Relaxed structures from a DFT study of these cases:
- a 2-atom Ag cluster on hydroxylated monoclinic HfO2(-111), with 2.3 terminal OH and 2.3 bridging OH per nm²
- a single Ag adatom on hydroxylated monoclinic HfO2(-111), with 2.3 terminal OH and 2.3 bridging OH per nm²
- a 3-atom Ag cluster on hydroxylated monoclinic HfO2(-111), with 2.3 terminal OH and 2.3 bridging OH per nm²
- a 4-atom Ag cluster on hydroxylated monoclinic HfO2(-111), with 2.3 terminal OH and 2.3 bridging OH per nm²
- a 5-atom Ag cluster on hydroxylated monoclinic HfO2(-111), with 2.3 terminal OH and 2.3 bridging OH per nm²
- a 6-atom Ag cluster on hydroxylated monoclinic HfO2(-111), with 2.3 terminal OH and 2.3 bridging OH per nm²

They can include metastable forms and reference structures, such as a clean host or a free molecule. Learned potentials proposed many of the starting structures, and made any amorphous part.

A slab (Ag4H12Hf36O78), relaxed in r2SCAN+rVV10 with the first 45 atoms held:
130
Lattice="11.8704 0 0 -4.9449 11.0328 0 0 0 29.8" pbc="T T F"
H 5.752 0.768 2.002
H 0.146 4.445 2.002
H 6.412 8.123 2.002
O 6.536 0.736 2.554
O 0.931 4.414 2.554
O 7.197 8.091 2.554
H 7.313 2.318 2.788
H 1.708 5.995 2.788
H -3.897 9.673 2.788
O 7.826 3.063 3.194
O 2.221 6.74 3.194
O -3.384 10.418 3.194
O 10.59 0.437 3.717
O 4.985 4.115 3.717
O -0.62 7.792 3.717
O 4.18 0.523 3.891
O -1.425 4.201 3.891
O 4.84 7.878 3.891
O 1.743 1.993 4.308
Hf 9.5 2.306 4.263
O 8.008 5.67 4.308
Hf 3.895 5.984 4.263
O 2.403 9.348 4.308
Hf -1.71 9.662 4.263
Hf 6.26 0.164 4.484
O 8.253 0.694 4.527
Hf 3.756 2.563 4.467
Hf 0.655 3.842 4.484
O 2.648 4.372 4.527
Hf -1.849 6.241 4.467
Hf 6.92 7.519 4.484
O -2.957 8.05 4.527
Hf 4.416 9.918 4.467
Hf 0.508 0.409 4.787
Hf 6.773 4.087 4.787
Hf 1.168 7.764 4.787
O 5.818 2.115 5.187
O 0.212 5.793 5.187
O 6.478 9.47 5.187
O -0.556 2.245 5.378
O 5.71 5.923 5.378
O 0.105 9.6 5.378
O 8.502 3.201 5.728
O 2.897 6.879 5.728
O -2.708 10.556 5.728
O 3.703 2.77 6.435
O -1.901 6.455 6.431
O 4.362 10.133 6.436
O 6.618 0.161 6.799
O 1.012 3.82 6.789
O 7.277 7.512 6.78
O 0.2 0.297 6.941
O 6.466 3.971 6.945
O 0.865 7.659 6.946
Hf 5.49 1.979 7.297
Hf -0.111 5.658 7.292
Hf 6.152 9.337 7.292
Hf 5.997 5.962 7.541
O 4.219 0.409 7.595
Hf -0.275 2.279 7.553
O -1.384 4.09 7.592
O 4.877 7.768 7.585
Hf 0.39 9.649 7.584
O 9.617 1.682 7.682
Hf 8.515 3.497 7.741
O 4.03 5.349 7.704
Hf 2.906 7.171 7.747
O -1.574 9.042 7.703
Hf -2.693 10.849 7.762
Hf 8.36 0.114 8
Hf 2.754 3.784 7.989
Hf -2.847 7.48 7.977
O 8.047 5.48 8.323
O 2.431 9.157 8.343
O 1.754 1.79 8.357
O 7.229 1.959 8.541
O 1.628 5.629 8.501
O -3.974 9.312 8.514
O -1.059 6.672 8.835
O 5.201 10.341 8.849
O 4.518 2.921 8.861
O -0.301 2.547 9.592
O 6.027 6.298 9.555
O 0.419 9.978 9.629
O 8.843 3.545 9.894
O 3.21 7.213 9.903
O -2.384 10.883 9.952
O 2.409 3.666 10.076
O -3.18 7.334 10.068
O 3.08 11.022 10.108
Hf 1.442 1.678 10.501
Hf 7.766 5.383 10.461
Hf 2.143 9.037 10.49
O 6.463 3.837 10.746
Hf 7.63 1.993 10.769
Hf 4.474 3.244 10.82
O -0.012 5.05 10.756
Hf 1.978 5.605 10.791
Hf -1.106 6.887 10.796
O 6.28 8.732 10.774
Hf -3.601 9.278 10.813
Hf 5.158 10.546 10.813
O 0.245 0.077 11.009
O 5.666 1.44 11.047
Hf 5.005 7.155 11.024
O 0.909 7.434 10.982
Hf -1.277 3.473 11.081
Hf -0.614 10.86 11.172
O 9.668 1.499 11.367
O 4.064 5.264 11.356
O -1.53 8.887 11.366
O 3.233 1.701 11.517
O -2.338 5.362 11.568
O 3.933 8.994 11.578
O 0.403 2.701 12.12
O 6.668 6.314 12.127
O 1.168 10 12.087
H 0.934 3.443 12.512
H 7.196 7.062 12.525
O 7.858 2.826 12.676
O 1.74 5.01 12.725
O 7.989 8.595 12.724
H 1.13 9.687 12.994
H 2.572 4.894 13.204
H 8.416 2.337 13.287
H -3.086 8.552 13.266
Ag 6.096 4.055 13.412
Ag 4.415 1.897 13.859
Ag -1.429 10.478 13.997
Ag 4.113 4.244 15.08

A slab (Ag4H12Hf36O78), relaxed in r2SCAN+rVV10 with the first 45 atoms held:
130
Lattice="11.8704 0 0 -4.9449 11.0328 0 0 0 29.8" pbc="T T F"
H 5.752 0.768 2.002
H 0.146 4.445 2.002
H 6.412 8.123 2.002
O 6.536 0.736 2.554
O 0.931 4.414 2.554
O 7.197 8.091 2.554
H 7.313 2.318 2.788
H 1.708 5.995 2.788
H -3.897 9.673 2.788
O 7.826 3.063 3.194
O 2.221 6.74 3.194
O -3.384 10.418 3.194
O 10.59 0.437 3.717
O 4.985 4.115 3.717
O -0.62 7.792 3.717
O 4.18 0.523 3.891
O -1.425 4.201 3.891
O 4.84 7.878 3.891
O 1.743 1.993 4.308
Hf 9.5 2.306 4.263
O 8.008 5.67 4.308
Hf 3.895 5.984 4.263
O 2.403 9.348 4.308
Hf -1.71 9.662 4.263
Hf 6.26 0.164 4.484
O 8.253 0.694 4.527
Hf 3.756 2.563 4.467
Hf 0.655 3.842 4.484
O 2.648 4.372 4.527
Hf -1.849 6.241 4.467
Hf 6.92 7.519 4.484
O -2.957 8.05 4.527
Hf 4.416 9.918 4.467
Hf 0.508 0.409 4.787
Hf 6.773 4.087 4.787
Hf 1.168 7.764 4.787
O 5.818 2.115 5.187
O 0.212 5.793 5.187
O 6.478 9.47 5.187
O -0.556 2.245 5.378
O 5.71 5.923 5.378
O 0.105 9.6 5.378
O 8.502 3.201 5.728
O 2.897 6.879 5.728
O -2.708 10.556 5.728
O 3.701 2.764 6.436
O -1.909 6.442 6.431
O 4.362 10.121 6.438
O 6.612 0.154 6.797
O 1.01 3.822 6.786
O 7.275 7.509 6.786
O 0.202 0.291 6.943
O 6.468 3.97 6.939
O 0.862 7.66 6.945
Hf 5.487 1.981 7.299
Hf -0.111 5.656 7.289
Hf 6.154 9.334 7.296
Hf -0.271 2.275 7.542
Hf 5.994 5.956 7.544
O 4.219 0.413 7.617
O -1.382 4.086 7.611
O 4.884 7.769 7.614
Hf 0.384 9.643 7.592
O 9.619 1.677 7.676
Hf 8.514 3.493 7.746
O 4.022 5.361 7.678
O -1.588 9.036 7.687
Hf 2.902 7.177 7.75
Hf -2.692 10.846 7.759
Hf 8.358 0.107 7.988
Hf 2.759 3.796 7.986
Hf -2.851 7.466 7.983
O 1.766 1.791 8.348
O 8.034 5.469 8.341
O 2.425 9.16 8.354
O 7.229 1.95 8.529
O 1.628 5.636 8.492
O -3.977 9.305 8.533
O -1.065 6.672 8.827
O 4.561 2.999 8.857
O 5.206 10.345 8.852
O -0.295 2.519 9.572
O 5.992 6.224 9.573
O 0.378 9.919 9.63
O 8.81 3.526 9.913
O 3.197 7.212 9.908
O -2.396 10.878 9.945
O 2.409 3.677 10.059
O -3.201 7.311 10.077
O 3.086 11.013 10.097
Hf 1.452 1.676 10.493
Hf 7.737 5.367 10.501
Hf 2.105 9.039 10.508
O -0.009 5.046 10.716
Hf 7.605 1.931 10.763
Hf 4.491 3.25 10.827
Hf 1.981 5.606 10.788
Hf -1.108 6.867 10.787
O 6.272 8.743 10.793
Hf -3.598 9.275 10.792
Hf 5.156 10.551 10.813
O 5.617 1.405 10.893
O 0.238 0.072 11.014
Hf -1.257 3.467 11.039
O 6.523 3.778 10.992
Hf 4.993 7.149 11.033
O 0.896 7.43 10.989
Hf -0.641 10.861 11.182
O -1.535 8.845 11.316
O 9.661 1.556 11.399
O 4.047 5.267 11.381
O 3.245 1.737 11.466
O -2.346 5.333 11.586
O 3.919 9.015 11.574
O 0.408 2.703 12.096
O 6.649 6.348 12.105
O 1.107 10.019 12.123
H 0.933 3.447 12.494
H 7.151 7.101 12.509
O 1.703 4.996 12.712
H 1.597 10.666 12.656
O 7.462 1.541 12.822
O -3.81 8.545 12.764
H -3.022 8.093 13.092
H 8.337 1.493 13.22
H 2.527 4.887 13.205
Ag -2.442 10.371 13.572
Ag 6.004 2.902 13.738
Ag 3.716 1.529 14.105
Ag 4.08 4.075 14.967

A slab (Ag4H12Hf36O78), relaxed in r2SCAN+rVV10 with the first 45 atoms held:
130
Lattice="11.8704 0 0 -4.9449 11.0328 0 0 0 29.8" pbc="T T F"
H 5.752 0.768 2.002
H 0.146 4.445 2.002
H 6.412 8.123 2.002
O 6.536 0.736 2.554
O 0.931 4.414 2.554
O 7.197 8.091 2.554
H 7.313 2.318 2.788
H 1.708 5.995 2.788
H -3.897 9.673 2.788
O 7.826 3.063 3.194
O 2.221 6.74 3.194
O -3.384 10.418 3.194
O 10.59 0.437 3.717
O 4.985 4.115 3.717
O -0.62 7.792 3.717
O 4.18 0.523 3.891
O -1.425 4.201 3.891
O 4.84 7.878 3.891
O 1.743 1.993 4.308
Hf 9.5 2.306 4.263
O 8.008 5.67 4.308
Hf 3.895 5.984 4.263
O 2.403 9.348 4.308
Hf -1.71 9.662 4.263
Hf 6.26 0.164 4.484
O 8.253 0.694 4.527
Hf 3.756 2.563 4.467
Hf 0.655 3.842 4.484
O 2.648 4.372 4.527
Hf -1.849 6.241 4.467
Hf 6.92 7.519 4.484
O -2.957 8.05 4.527
Hf 4.416 9.918 4.467
Hf 0.508 0.409 4.787
Hf 6.773 4.087 4.787
Hf 1.168 7.764 4.787
O 5.818 2.115 5.187
O 0.212 5.793 5.187
O 6.478 9.47 5.187
O -0.556 2.245 5.378
O 5.71 5.923 5.378
O 0.105 9.6 5.378
O 8.502 3.201 5.728
O 2.897 6.879 5.728
O -2.708 10.556 5.728
O 3.702 2.768 6.429
O -1.901 6.458 6.433
O 4.361 10.131 6.437
O 6.625 0.15 6.795
O 1.01 3.83 6.784
O 7.271 7.513 6.798
O 0.201 0.297 6.939
O 6.471 3.983 6.947
O 0.864 7.651 6.943
Hf 5.501 1.975 7.284
Hf -0.111 5.657 7.293
Hf 6.144 9.34 7.306
Hf -0.272 2.279 7.54
Hf 0.395 9.635 7.538
O 4.226 0.41 7.589
O -1.386 4.096 7.587
Hf 5.993 5.969 7.59
O 4.878 7.766 7.605
O 9.623 1.688 7.695
Hf 8.508 3.511 7.746
O 4.022 5.349 7.693
O -1.581 9.035 7.688
Hf -2.695 10.851 7.745
Hf 2.915 7.162 7.758
Hf 8.375 0.115 8.008
Hf 2.752 3.787 7.977
Hf -2.852 7.474 7.985
O 1.769 1.789 8.337
O 8.034 5.492 8.348
O 2.429 9.142 8.351
O 7.232 1.964 8.518
O 1.628 5.622 8.521
O -3.974 9.312 8.519
O 4.539 2.96 8.835
O -1.061 6.66 8.851
O 5.207 10.334 8.87
O -0.256 2.599 9.555
O 5.992 6.26 9.625
O 0.389 9.929 9.569
O 8.807 3.565 9.901
O 3.214 7.178 9.931
O -2.377 10.888 9.911
O 8.008 0.012 10.096
O 2.413 3.644 10.065
O -3.171 7.356 10.096
Hf 1.475 1.7 10.489
Hf 7.721 5.384 10.501
Hf 2.126 9.018 10.473
Hf 7.614 1.968 10.765
Hf 4.498 3.2 10.783
O 0.017 5.084 10.804
Hf 2.018 5.597 10.798
Hf -1.102 6.887 10.81
Hf -3.598 9.299 10.781
O 0.265 0.115 10.921
O 5.627 1.388 10.853
O 6.298 8.757 10.906
Hf 5.165 10.594 10.869
Hf -1.256 3.499 11.024
O 6.506 3.776 10.955
O 0.907 7.437 10.987
Hf -0.593 10.828 11.037
Hf 4.969 7.182 11.185
O 9.665 1.613 11.315
O 4.083 5.163 11.318
O -1.518 8.924 11.395
O 3.909 9.055 11.419
O 3.257 1.664 11.579
O -2.337 5.355 11.567
O 0.382 2.674 12.09
O 6.721 6.338 12.128
O 1.079 10.019 12.116
H 0.898 3.423 12.497
H 1.642 10.67 12.566
O 1.794 4.827 12.747
H 7.199 6.975 12.681
O 7.52 1.677 12.833
O -3.705 9.006 12.842
H 2.593 4.425 13.108
H -2.833 8.94 13.242
H 6.739 1.927 13.332
Ag 3.18 6.692 13.57
Ag 9.275 0.551 13.727
Ag 6.587 10.335 13.714
Ag 4.401 8.886 14.063

A slab (Ag4H12Hf36O78), relaxed in r2SCAN+rVV10 with the first 45 atoms held:
130
Lattice="11.8704 0 0 -4.9449 11.0328 0 0 0 29.8" pbc="T T F"
H 5.752 0.768 2.002
H 0.146 4.445 2.002
H 6.412 8.123 2.002
O 6.536 0.736 2.554
O 0.931 4.414 2.554
O 7.197 8.091 2.554
H 7.313 2.318 2.788
H 1.708 5.995 2.788
H -3.897 9.673 2.788
O 7.826 3.063 3.194
O 2.221 6.74 3.194
O -3.384 10.418 3.194
O 10.59 0.437 3.717
O 4.985 4.115 3.717
O -0.62 7.792 3.717
O 4.18 0.523 3.891
O -1.425 4.201 3.891
O 4.84 7.878 3.891
O 1.743 1.993 4.308
Hf 9.5 2.306 4.263
O 8.008 5.67 4.308
Hf 3.895 5.984 4.263
O 2.403 9.348 4.308
Hf -1.71 9.662 4.263
Hf 6.26 0.164 4.484
O 8.253 0.694 4.527
Hf 3.756 2.563 4.467
Hf 0.655 3.842 4.484
O 2.648 4.372 4.527
Hf -1.849 6.241 4.467
Hf 6.92 7.519 4.484
O -2.957 8.05 4.527
Hf 4.416 9.918 4.467
Hf 0.508 0.409 4.787
Hf 6.773 4.087 4.787
Hf 1.168 7.764 4.787
O 5.818 2.115 5.187
O 0.212 5.793 5.187
O 6.478 9.47 5.187
O -0.556 2.245 5.378
O 5.71 5.923 5.378
O 0.105 9.6 5.378
O 8.502 3.201 5.728
O 2.897 6.879 5.728
O -2.708 10.556 5.728
O 3.701 2.777 6.43
O -1.906 6.453 6.441
O 4.365 10.126 6.431
O 6.614 0.144 6.783
O 1.004 3.837 6.794
O 7.285 7.506 6.798
O 0.207 0.301 6.949
O 6.471 3.979 6.938
O 0.862 7.652 6.941
Hf 5.493 1.978 7.292
Hf -0.125 5.662 7.308
Hf 6.159 9.331 7.29
Hf 5.998 5.958 7.537
Hf 0.389 9.631 7.543
O 4.221 0.416 7.597
Hf -0.269 2.288 7.583
O -1.385 4.087 7.611
O 4.883 7.768 7.589
O 9.634 1.67 7.694
O 4.021 5.364 7.681
Hf 2.907 7.177 7.744
O -1.589 9.037 7.692
Hf -2.7 10.859 7.745
Hf 8.52 3.484 7.755
Hf 8.358 0.112 7.978
Hf 2.754 3.801 7.977
Hf -2.836 7.467 8.016
O 1.776 1.811 8.339
O 2.432 9.146 8.342
O 8.034 5.462 8.356
O 7.24 1.948 8.49
O 1.628 5.635 8.521
O -3.978 9.312 8.526
O 4.544 3.009 8.832
O 5.198 10.312 8.847
O -1.065 6.649 8.882
O -0.266 2.574 9.617
O 5.994 6.26 9.569
O 0.393 9.916 9.561
O 8.815 3.496 9.935
O 3.221 7.206 9.91
O -2.399 10.911 9.902
O 2.438 3.676 10.089
O -3.199 7.355 10.118
O 3.073 11.004 10.071
Hf 1.473 1.697 10.489
Hf 7.729 5.337 10.473
Hf 2.131 9.051 10.494
O 5.602 1.394 10.681
Hf 7.6 1.917 10.8
Hf 4.505 3.207 10.794
Hf 2.007 5.621 10.776
Hf -3.598 9.326 10.774
Hf 5.148 10.562 10.799
O 0.236 0.106 10.943
O 0.025 5.076 10.898
Hf -1.111 6.901 10.886
O 0.917 7.466 10.941
O 6.287 8.75 10.879
O 6.503 3.769 10.971
Hf 5.007 7.151 11.037
Hf -0.588 10.854 11.023
Hf -1.28 3.489 11.16
O -1.544 8.959 11.328
O 9.671 1.503 11.353
O 4.075 5.25 11.396
O -2.374 5.336 11.478
O 3.284 1.672 11.564
O 3.915 9.009 11.571
O 0.506 2.658 12.103
O 6.677 6.333 12.122
O 1.069 10.068 12.09
H 1.582 10.808 12.512
H 7.234 6.984 12.576
O 7.234 1.344 12.71
H 0.972 3.308 12.652
O 1.873 5.312 12.839
O -3.683 9.113 12.845
H 2.737 5.255 13.259
H 7.398 9.355 13.336
H 7.909 1.506 13.382
Ag 0.242 6.561 13.71
Ag -1.969 7.915 13.714
Ag 9.972 2.666 13.896
Ag -2.015 5.237 14.105

A slab (Ag4H12Hf36O78), relaxed in r2SCAN+rVV10 with the first 45 atoms held:
130
Lattice="11.8704 0 0 -4.9449 11.0328 0 0 0 29.8" pbc="T T F"
H 5.752 0.768 2.002
H 0.146 4.445 2.002
H 6.412 8.123 2.002
O 6.536 0.736 2.554
O 0.931 4.414 2.554
O 7.197 8.091 2.554
H 7.313 2.318 2.788
H 1.708 5.995 2.788
H -3.897 9.673 2.788
O 7.826 3.063 3.194
O 2.221 6.74 3.194
O -3.384 10.418 3.194
O 10.59 0.437 3.717
O 4.985 4.115 3.717
O -0.62 7.792 3.717
O 4.18 0.523 3.891
O -1.425 4.201 3.891
O 4.84 7.878 3.891
O 1.743 1.993 4.308
Hf 9.5 2.306 4.263
O 8.008 5.67 4.308
Hf 3.895 5.984 4.263
O 2.403 9.348 4.308
Hf -1.71 9.662 4.263
Hf 6.26 0.164 4.484
O 8.253 0.694 4.527
Hf 3.756 2.563 4.467
Hf 0.655 3.842 4.484
O 2.648 4.372 4.527
Hf -1.849 6.241 4.467
Hf 6.92 7.519 4.484
O -2.957 8.05 4.527
Hf 4.416 9.918 4.467
Hf 0.508 0.409 4.787
Hf 6.773 4.087 4.787
Hf 1.168 7.764 4.787
O 5.818 2.115 5.187
O 0.212 5.793 5.187
O 6.478 9.47 5.187
O -0.556 2.245 5.378
O 5.71 5.923 5.378
O 0.105 9.6 5.378
O 8.502 3.201 5.728
O 2.897 6.879 5.728
O -2.708 10.556 5.728
O 3.703 2.772 6.432
O -1.901 6.457 6.429
O 4.363 10.137 6.435
O 6.618 0.161 6.801
O 1.013 3.82 6.79
O 7.278 7.513 6.781
O 0.201 0.299 6.94
O 6.467 3.973 6.944
O 0.865 7.663 6.945
Hf 5.491 1.978 7.296
Hf -0.109 5.657 7.29
Hf 6.154 9.336 7.291
Hf 5.998 5.962 7.54
O 4.22 0.41 7.591
Hf -0.274 2.279 7.553
O -1.382 4.091 7.587
O 4.878 7.77 7.577
Hf 0.392 9.648 7.584
O 9.619 1.681 7.686
Hf 8.516 3.5 7.74
O 4.031 5.351 7.708
Hf 2.906 7.176 7.745
O -1.575 9.042 7.705
Hf -2.694 10.852 7.762
Hf 8.361 0.116 7.998
Hf 2.756 3.788 7.986
Hf -2.847 7.483 7.974
O 8.047 5.479 8.325
O 2.432 9.156 8.344
O 1.754 1.789 8.36
O 7.233 1.96 8.538
O 1.631 5.634 8.495
O -3.973 9.314 8.511
O -1.057 6.669 8.835
O 4.519 2.921 8.86
O 5.203 10.336 8.852
O 6.031 6.315 9.549
O -0.297 2.555 9.588
O 0.421 9.986 9.624
O 8.849 3.548 9.894
O 3.212 7.217 9.904
O -2.382 10.883 9.952
O 2.413 3.676 10.07
O -3.177 7.34 10.064
O 3.083 11.029 10.104
Hf 1.446 1.681 10.5
Hf 7.771 5.387 10.46
Hf 2.146 9.04 10.489
O 6.468 3.845 10.73
Hf 7.635 1.996 10.766
Hf 4.479 3.251 10.817
O -0.006 5.056 10.759
Hf 1.984 5.608 10.791
Hf -1.101 6.89 10.793
O 6.286 8.74 10.79
Hf -3.595 9.279 10.815
Hf 5.162 10.552 10.813
O 0.252 0.084 11.009
O 5.671 1.446 11.048
Hf 5.01 7.162 11.02
O 0.916 7.438 10.979
Hf -1.27 3.478 11.078
Hf -0.61 10.868 11.166
O 9.671 1.505 11.37
O 4.071 5.27 11.353
O -1.523 8.887 11.364
O 3.239 1.71 11.504
O -2.334 5.367 11.563
O 3.936 9.002 11.572
O 0.411 2.707 12.117
O 6.669 6.314 12.124
O 1.171 10.003 12.086
H 0.94 3.452 12.506
H 7.198 7.061 12.524
O 7.847 2.835 12.672
O 1.748 5.008 12.723
O 8.007 8.585 12.728
H 1.12 9.676 12.987
H 2.58 4.882 13.203
H 8.399 2.35 13.293
H -3.059 8.511 13.252
Ag 6.069 4.061 13.395
Ag 4.43 1.882 13.856
Ag -1.484 10.487 13.94
Ag 4.075 4.234 15.047

A slab (Ag4H12Hf36O78), relaxed in r2SCAN+rVV10 with the first 45 atoms held:
130
Lattice="11.8704 0 0 -4.9449 11.0328 0 0 0 29.8" pbc="T T F"
H 5.752 0.768 2.002
H 0.146 4.445 2.002
H 6.412 8.123 2.002
O 6.536 0.736 2.554
O 0.931 4.414 2.554
O 7.197 8.091 2.554
H 7.313 2.318 2.788
H 1.708 5.995 2.788
H -3.897 9.673 2.788
O 7.826 3.063 3.194
O 2.221 6.74 3.194
O -3.384 10.418 3.194
O 10.59 0.437 3.717
O 4.985 4.115 3.717
O -0.62 7.792 3.717
O 4.18 0.523 3.891
O -1.425 4.201 3.891
O 4.84 7.878 3.891
O 1.743 1.993 4.308
Hf 9.5 2.306 4.263
O 8.008 5.67 4.308
Hf 3.895 5.984 4.263
O 2.403 9.348 4.308
Hf -1.71 9.662 4.263
Hf 6.26 0.164 4.484
O 8.253 0.694 4.527
Hf 3.756 2.563 4.467
Hf 0.655 3.842 4.484
O 2.648 4.372 4.527
Hf -1.849 6.241 4.467
Hf 6.92 7.519 4.484
O -2.957 8.05 4.527
Hf 4.416 9.918 4.467
Hf 0.508 0.409 4.787
Hf 6.773 4.087 4.787
Hf 1.168 7.764 4.787
O 5.818 2.115 5.187
O 0.212 5.793 5.187
O 6.478 9.47 5.187
O -0.556 2.245 5.378
O 5.71 5.923 5.378
O 0.105 9.6 5.378
O 8.502 3.201 5.728
O 2.897 6.879 5.728
O -2.708 10.556 5.728
O 3.702 2.767 6.434
O -1.909 6.445 6.429
O 4.362 10.125 6.435
O 6.612 0.155 6.8
O 1.011 3.822 6.787
O 7.276 7.51 6.787
O 0.203 0.293 6.942
O 6.47 3.973 6.938
O 0.863 7.663 6.943
Hf 5.488 1.981 7.298
Hf -0.109 5.655 7.287
Hf 6.155 9.333 7.295
Hf -0.268 2.275 7.54
Hf 5.995 5.956 7.543
O 4.221 0.415 7.613
O -1.381 4.088 7.604
O 4.885 7.771 7.605
Hf 0.385 9.643 7.591
O 9.621 1.677 7.68
Hf 8.516 3.497 7.745
O 4.023 5.363 7.68
Hf 2.903 7.182 7.748
O -1.587 9.036 7.689
Hf -2.692 10.849 7.759
Hf 8.359 0.11 7.986
Hf 2.761 3.799 7.985
Hf -2.851 7.469 7.981
O 8.034 5.468 8.343
O 1.766 1.79 8.35
O 2.426 9.16 8.354
O 7.232 1.953 8.526
O 1.631 5.64 8.487
O -3.974 9.306 8.529
O -1.062 6.67 8.828
O 4.564 2.999 8.858
O 5.209 10.341 8.853
O -0.291 2.531 9.568
O 5.995 6.239 9.568
O 0.382 9.929 9.626
O 8.815 3.53 9.913
O 3.2 7.217 9.909
O -2.393 10.879 9.946
O 2.413 3.687 10.054
O -3.198 7.318 10.072
O 3.089 11.021 10.092
Hf 1.455 1.68 10.492
Hf 7.743 5.373 10.5
Hf 2.109 9.043 10.507
O -0.004 5.053 10.723
Hf 7.613 1.935 10.761
Hf 4.496 3.257 10.827
Hf 1.987 5.61 10.786
Hf -1.103 6.872 10.785
O 6.278 8.75 10.804
Hf -3.591 9.277 10.794
Hf 5.161 10.556 10.812
O 5.624 1.412 10.896
O 0.246 0.08 11.01
Hf -1.25 3.473 11.036
O 6.529 3.787 10.987
Hf 4.999 7.156 11.029
O 0.904 7.437 10.987
Hf -0.635 10.869 11.177
O -1.528 8.849 11.315
O 9.668 1.561 11.396
O 4.054 5.274 11.377
O 3.25 1.744 11.457
O -2.343 5.34 11.582
O 3.922 9.022 11.569
O 0.416 2.709 12.094
O 6.656 6.355 12.1
O 1.114 10.024 12.121
H 0.94 3.46 12.486
H 7.161 7.109 12.501
O 1.714 4.992 12.71
H 1.602 10.675 12.651
O 7.468 1.565 12.824
O -3.798 8.534 12.762
H -3.009 8.088 13.092
H 8.339 1.516 13.229
H 2.542 4.865 13.193
Ag -2.413 10.364 13.555
Ag 5.981 2.932 13.693
Ag 3.718 1.538 14.084
Ag 4.04 4.102 14.894

A slab (Ag4H12Hf36O78), relaxed in PBEsol with the first 45 atoms held:
130
Lattice="11.8704 0 0 -4.9449 11.0328 0 0 0 29.8" pbc="T T F"
H 5.752 0.768 2.002
H 0.146 4.445 2.002
H 6.412 8.123 2.002
O 6.536 0.736 2.554
O 0.931 4.414 2.554
O 7.197 8.091 2.554
H 7.313 2.318 2.788
H 1.708 5.995 2.788
H -3.897 9.673 2.788
O 7.826 3.063 3.194
O 2.221 6.74 3.194
O -3.384 10.418 3.194
O 10.59 0.437 3.717
O 4.985 4.115 3.717
O -0.62 7.792 3.717
O 4.18 0.523 3.891
O -1.425 4.201 3.891
O 4.84 7.878 3.891
O 1.743 1.993 4.308
Hf 9.5 2.306 4.263
O 8.008 5.67 4.308
Hf 3.895 5.984 4.263
O 2.403 9.348 4.308
Hf -1.71 9.662 4.263
Hf 6.26 0.164 4.484
O 8.253 0.694 4.527
Hf 3.756 2.563 4.467
Hf 0.655 3.842 4.484
O 2.648 4.372 4.527
Hf -1.849 6.241 4.467
Hf 6.92 7.519 4.484
O -2.957 8.05 4.527
Hf 4.416 9.918 4.467
Hf 0.508 0.409 4.787
Hf 6.773 4.087 4.787
Hf 1.168 7.764 4.787
O 5.818 2.115 5.187
O 0.212 5.793 5.187
O 6.478 9.47 5.187
O -0.556 2.245 5.378
O 5.71 5.923 5.378
O 0.105 9.6 5.378
O 8.502 3.201 5.728
O 2.897 6.879 5.728
O -2.708 10.556 5.728
O 3.704 2.772 6.428
O -1.899 6.463 6.433
O 4.362 10.135 6.437
O 6.626 0.154 6.795
O 1.011 3.834 6.784
O 7.27 7.515 6.8
O 0.205 0.298 6.936
O 6.475 3.983 6.945
O 0.868 7.651 6.94
Hf 5.501 1.971 7.277
Hf -0.113 5.653 7.287
Hf 6.141 9.337 7.3
Hf -0.269 2.283 7.537
Hf 0.398 9.639 7.535
O 4.222 0.41 7.579
O -1.39 4.096 7.575
Hf 5.996 5.973 7.591
O 4.875 7.766 7.599
O 9.626 1.692 7.702
Hf 8.504 3.51 7.748
O 4.023 5.352 7.697
O -1.578 9.038 7.695
Hf -2.7 10.852 7.746
Hf 2.91 7.162 7.758
Hf 8.378 0.121 8.012
Hf 2.754 3.792 7.98
Hf -2.851 7.478 7.987
O 1.764 1.791 8.339
O 8.029 5.494 8.351
O 2.423 9.143 8.351
O 7.231 1.963 8.521
O 1.627 5.622 8.525
O -3.974 9.312 8.518
O 4.542 2.958 8.828
O -1.064 6.653 8.848
O 5.208 10.334 8.865
O -0.255 2.619 9.549
O 5.987 6.261 9.625
O 0.388 9.943 9.564
O 8.804 3.564 9.903
O 3.213 7.18 9.928
O -2.381 10.888 9.911
O 8.014 0.013 10.094
O 2.42 3.65 10.061
O -3.167 7.361 10.091
Hf 1.471 1.707 10.491
Hf 7.716 5.384 10.503
Hf 2.121 9.019 10.471
Hf 7.622 1.969 10.765
Hf 4.5 3.197 10.775
O 0.021 5.099 10.826
Hf 2.023 5.605 10.792
Hf -1.107 6.889 10.804
Hf -3.599 9.305 10.771
O 0.264 0.119 10.924
O 5.63 1.396 10.867
O 6.295 8.761 10.895
Hf 5.163 10.592 10.867
Hf -1.248 3.502 11.027
O 6.511 3.775 10.976
O 0.903 7.444 10.979
Hf -0.592 10.83 11.036
Hf 4.97 7.183 11.188
O 9.67 1.618 11.322
O 4.086 5.162 11.318
O -1.526 8.932 11.409
O 3.908 9.053 11.411
O 3.26 1.668 11.567
O -2.336 5.359 11.556
O 0.395 2.696 12.076
O 6.732 6.362 12.122
O 1.085 10.033 12.105
H 0.931 3.481 12.467
H 1.66 10.725 12.509
H 7.226 7.052 12.622
O 1.8 4.765 12.733
O 7.526 1.576 12.823
O -3.728 8.922 12.825
H 2.62 4.357 13.067
H -2.832 8.877 13.203
H 6.734 1.821 13.329
Ag 3.163 6.633 13.53
Ag 9.28 0.473 13.701
Ag 6.573 10.231 13.691
Ag 4.38 8.815 14.038
